First-principles data

[DFT-r2SCAN] MgLa2Sn9 in P4/mmm, No. 123, neutral Sn vacancy (site 3 of 4), 24-atom cell: near-Fermi-level density of states (DOS, window half-width ≈ 0.4 eV) = 0.522 states/eV per atom
[r2SCAN+SOC] Ta3MoN2 in P3m1, P substituting for N (next to 6 Ta), 1 in 8: near-Fermi-level density of states (DOS, window half-width ≈ 0.4 eV) = 0.518 states/eV per atom
[DFT-HSE06] TiMoC2 in R3m, No. 160: near-Fermi-level density of states (DOS, window half-width ≈ 0.4 eV) = 0.052 states/eV per atom
[optB86b-vdW] Pd2AgSe4 in Fd-3m, No. 227, neutral Ag-on-Se antisite defect, 56-atom cell: near-Fermi-level density of states (DOS, window half-width ≈ 0.4 eV) = 0.503 states/eV per atom
[WC] Ca2Mg5As3N2 in I4/mmm, No. 139, Sn incorporated on the As sublattice (12-fold site), 1 in 12: near-Fermi-level density of states (DOS, window half-width ≈ 0.4 eV) = 0.304 states/eV per atom
[vdW-DF-C09] Ba5Ag in P4/mmm, No. 123: near-Fermi-level density of states (DOS, window half-width ≈ 0.4 eV) = 1.124 states/eV per atom
[HSE12] MgPd5Te in P4/mmm, neutral Mg vacancy, 28-atom cell: near-Fermi-level density of states (DOS, window half-width ≈ 0.4 eV) = 0.247 states/eV per atom
[DFT-r2SCAN] Sc3Ga in Pm-3m, No. 221: near-Fermi-level density of states (DOS, window half-width ≈ 0.4 eV) = 1.339 states/eV per atom
[HSE12s] La2Ag3CuAl4 in P-4m2, No. 115, Ga incorporated on the Al sublattice (site 2 of 3), 5% Ga: near-Fermi-level density of states (DOS, window half-width ≈ 0.4 eV) = 0.534 states/eV per atom
[rVV10] La2Pt3AgSi4 in P-4m2, No. 115: near-Fermi-level density of states (DOS, window half-width ≈ 0.4 eV) = 0.458 states/eV per atom
[r2SCAN-L] Y5Si3 in P63/mcm, Cd substituting for Si, 8.33% Cd: near-Fermi-level density of states (DOS, window half-width ≈ 0.4 eV) = 0.672 states/eV per atom
[DFT-PBEsol] PtCu3 in Pm-3m, No. 221, As incorporated on the Cu sublattice, 1 in 24: near-Fermi-level density of states (DOS, window half-width ≈ 0.4 eV) = 0.357 states/eV per atom
[HISS] Ni2Cu7 in P-31m, No. 162: near-Fermi-level density of states (DOS, window half-width ≈ 0.4 eV) = 0.287 states/eV per atom
[vdW-DF3-opt2] CrNi3 in P4/mmm, neutral Ni vacancy (next to 12 Ni), 36-atom cell: near-Fermi-level density of states (DOS, window half-width ≈ 0.4 eV) = 1.488 states/eV per atom
[DFT-PBEsol] Hf5ZrMnZn5 in Imm2, No. 44: near-Fermi-level density of states (DOS, window half-width ≈ 0.4 eV) = 0.503 states/eV per atom, energy of mixing ΔE_mix (reference states: Zr6MnZn5 and Hf6MnZn5, both in space group Immm) = 2.120 meV atom⁻¹
[r2SCAN+rVV10] Ni3Sn7 in Im-3m, No. 229 (remark: doubtful): near-Fermi-level density of states (DOS, window half-width ≈ 0.4 eV) = 0.483 states/eV per atom
[MS2] Ti3Ir2PdZnIn2 in Amm2, No. 38: near-Fermi-level density of states (DOS, window half-width ≈ 0.4 eV) = 0.550 states/eV per atom
[DFT (LDA)] anti-ThCr2Si2-type La2BiO2: near-Fermi-level density of states (DOS, window half-width ≈ 0.4 eV) = 0.167 states/eV per atom
[r2SCAN+SOC] VMoSb4 in Cm, No. 8, Nb incorporated on the Mo sublattice, 1 in 6: near-Fermi-level density of states (DOS, window half-width ≈ 0.4 eV) = 0.447 states/eV per atom
[DFT (LDA)] SrMg2In9 in P4/mmm, No. 123, Au incorporated on the Mg sublattice, 1 in 8: near-Fermi-level density of states (DOS, window half-width ≈ 0.4 eV) = 0.436 states/eV per atom
[DFT-HSE06] ZnIn7 in Fm-3m, No. 225, Ni incorporated on the Zn sublattice, 1 in 4: near-Fermi-level density of states (DOS, window half-width ≈ 0.4 eV) = 0.457 states/eV per atom
[WC] NiCr2S4 in I4_1/amd, No. 141, Zn incorporated on the Ni sublattice, 1 in 4 (remark: doubtful): near-Fermi-level density of states (DOS, window half-width ≈ 0.4 eV) = 0.434 states/eV per atom, DOS spin polarization near EF = 66.66 %, net magnetic moment of the simulation cell (spin only) = 18.29 μB, largest atomic spin magnetic moment = 2.535 μB
[OFR2] KCd4As3 in R-3m, No. 166, neutral As-on-Cd antisite defect (4-fold site), 32-atom cell: near-Fermi-level density of states (DOS, window half-width ≈ 0.4 eV) = 0.129 states/eV per atom
[DFT-HSE06] Hf2Si in I4/mcm, Na substituting for Si, 1 in 8: near-Fermi-level density of states (DOS, window half-width ≈ 0.4 eV) = 0.361 states/eV per atom
[r2SCAN+SOC] Sr2Ir3AgSn4 in P-4m2, No. 115, neutral Sn vacancy (site 2 of 3), 30-atom cell: near-Fermi-level density of states (DOS, window half-width ≈ 0.4 eV) = 0.596 states/eV per atom
[DFT (LDA)] PdAl4Si in R-3m, Ga substituting for Al (4-fold site), 1 in 16 (remark: doubtful): near-Fermi-level density of states (DOS, window half-width ≈ 0.4 eV) = 0.340 states/eV per atom
[DFT-r2SCAN] Ti8Al2C3N3 in P3m1, Nb substituting for Ti (site 4 of 8), 12.5% Nb: near-Fermi-level density of states (DOS, window half-width ≈ 0.4 eV) = 0.355 states/eV per atom
[DFT-HSE06] Ba2CuN2 in I4/mmm, neutral Cu vacancy, 25-atom cell: near-Fermi-level density of states (DOS, window half-width ≈ 0.4 eV) = 0.628 states/eV per atom
[v2-sregTM] YbCu4Cd in F-43m, neutral H interstitial, 24-atom cell (remark: doubtful): near-Fermi-level density of states (DOS, window half-width ≈ 0.4 eV) = 0.439 states/eV per atom
[DFT-HSE06] famatinite-type Cu3AsSe4, Sb incorporated on the Se sublattice, 1 in 16: near-Fermi-level density of states (DOS, window half-width ≈ 0.4 eV) = 0.135 states/eV per atom
[DFT-r2SCAN] ordered PuAs0.25P0.75 in Pm-3m, No. 221: near-Fermi-level density of states (DOS, window half-width ≈ 0.4 eV) = 1.315 states/eV per atom, DOS spin polarization near EF = 95.94 %, largest atomic spin magnetic moment = 4.739 μB, energy of mixing ΔE_mix (reference states: PuAs and PuP, both in space group Fm-3m) = -8.723 meV atom⁻¹
[DFT-PBEsol] Ni4Ga3Ge in R3, No. 146, neutral Ge-on-Ni antisite defect (next to 6 Ga, 1 Ge and 6 Ni), 32-atom cell: near-Fermi-level density of states (DOS, window half-width ≈ 0.4 eV) = 0.351 states/eV per atom